{"compound": "amorphous form of InGaZnO4", "system": "O atom (bonded to 2 In and 2 Ga at 1.88 to 2.63 Å), no defects, quench #7", "method": "HSE06 on r²SCAN geometries", "remark": "such values missed their lab check; a learned potential made the glass", "¹⁷O C_Q [MHz]": -3.05}